DFT results

Sn₇CdO₈ (space group Pmm2), neutral hydrogen interstitial, 32-atom host supercell
functional: r2SCAN+rVV10
N(E) within ~0.4 eV of E_F: 0.079 states/eV per atom

CuAl2-type iron digermanide
functional: HSE12s
N(E) within ~0.4 eV of E_F: 0.255 states/eV per atom
spin polarization around the Fermi energy: 19.79 %
largest single-site spin moment (m_max): 2.894 Bohr magnetons
experimental value: ordered moment = 1 μB (for Fe, 4.2 K, approximate)

Ni₇Ti (space group Fm3̄m), neutral nickel-site vacancy (next to 10 Ni and 2 Ti), 32-atom host supercell
functional: HSE
N(E) within ~0.4 eV of E_F: 0.266 states/eV per atom
spin polarization around the Fermi energy: -33.28 %
net spin magnetization integrated over the cell: 12.28 Bohr magnetons
largest single-site spin moment (m_max): 1.201 Bohr magnetons

Ni₂Fe (space group P3̄m1), neutral iron-site vacancy, 27-atom host supercell
functional: r2SCAN+rVV10
N(E) within ~0.4 eV of E_F: 0.889 states/eV per atom
spin polarization around the Fermi energy: -67.56 %
net spin magnetization integrated over the cell: 35.95 Bohr magnetons
largest single-site spin moment (m_max): 2.986 Bohr magnetons

YAl6 (space group P4/nbm), neutral Y interstitial, 28-atom cell
functional: GGA-PBEsol
N(E) within ~0.4 eV of E_F: 0.394 states/eV per atom

Mg2La3In4 (space group C2/m)
functional: r²SCAN
N(E) within ~0.4 eV of E_F: 0.589 states/eV per atom

LaMnOTe2 (space group C2/m)
functional: r2SCAN+rVV10
remark: not the ground state
N(E) within ~0.4 eV of E_F: 0.207 states/eV per atom
largest single-site spin moment (m_max): 4.159 Bohr magnetons

Au₅Pd₅Sr₂ (space group Pmmm), silver substituting for gold (12-fold site), on 1 of 10 sublattice sites
functional: HSE03
N(E) within ~0.4 eV of E_F: 0.281 states/eV per atom

A15 Nb3Al (space group Pm-3n), Ag substituting for Al, 1 in 8
functional: GGA-PBEsol
N(E) within ~0.4 eV of E_F: 1.214 states/eV per atom

Al₃N₂As (space group P6₃mc), magnesium substituting for aluminum (next to 4 N), on 1 of 24 sublattice sites
functional: LDA
N(E) within ~0.4 eV of E_F: 0.092 states/eV per atom

Sn₃Pd₁₂Ti (space group P4/mmm), neutral palladium on the tin site (site 2 of 2), 32-atom host supercell
functional: GGA-PBEsol
N(E) within ~0.4 eV of E_F: 0.590 states/eV per atom

InCuPdHf (space group F4̄3m), nickel substituting for palladium, on 1 of 8 sublattice sites
functional: r²SCAN
N(E) within ~0.4 eV of E_F: 0.376 states/eV per atom

SnHf₂ (space group I4/mcm), germanium substituting for tin, on 1 of 8 sublattice sites
functional: r²SCAN
N(E) within ~0.4 eV of E_F: 0.392 states/eV per atom

GeSi2C2Sn (space group P63mc), neutral Sn-on-Ge antisite, 36-atom cell
functional: GGA-PBEsol
N(E) within ~0.4 eV of E_F: 0.179 states/eV per atom

CaC6 (space group R-3m)
functional: GGA-PBEsol
N(E) within ~0.4 eV of E_F: 0.198 states/eV per atom

PtCoRuTa (space group Pmmm)
functional: LDA
N(E) within ~0.4 eV of E_F: 0.798 states/eV per atom

Ni₃Ta (space group P6₃/mmc), molybdenum substituting for tantalum, on 1 of 6 sublattice sites
functional: GGA-PBEsol
N(E) within ~0.4 eV of E_F: 0.606 states/eV per atom

BiAuMgTe₃ (space group P2₁/m), cadmium substituting for magnesium, on 1 of 4 sublattice sites
functional: r2SCAN+SOC
N(E) within ~0.4 eV of E_F: 0.232 states/eV per atom

GaMn₈Ti₃ (space group P3m1), vanadium substituting for titanium (next to 1 Ga, 12 Mn and 3 Ti), on 1 of 9 sublattice sites
functional: r2SCAN+rVV10
N(E) within ~0.4 eV of E_F: 1.034 states/eV per atom

Cu₂Ag (space group I4/mmm)
functional: GGA-PBEsol
N(E) within ~0.4 eV of E_F: 0.288 states/eV per atom

Zn₉Mg₂Ca (space group C2/m)
functional: HSE
N(E) within ~0.4 eV of E_F: 0.245 states/eV per atom

cobalt(II) telluride (space group P4/nmm), gallium substituting for cobalt, on 1 of 16 sublattice sites
functional: rVV10
N(E) within ~0.4 eV of E_F: 1.050 states/eV per atom

Co₃Ti₅ (space group P6₃/mcm), neutral native titanium interstitial, 32-atom host supercell
functional: vdW-DF-C09
N(E) within ~0.4 eV of E_F: 0.992 states/eV per atom

Sr8Pd5Au (space group I-4)
functional: TM
N(E) within ~0.4 eV of E_F: 0.493 states/eV per atom